Simulation summary

formula; symmetry; functional; bulk elastic modulus [GPa]
CoPt2Cu; #166; PBEsol; 239
HfSn2S2Te3Se; #1; rVV10; 27
Ta5Mo4Ni; P4/mmm; PBEsol; 239
TlCoBiCl6; #149; PET-OMat-S (machine-learned potential); 16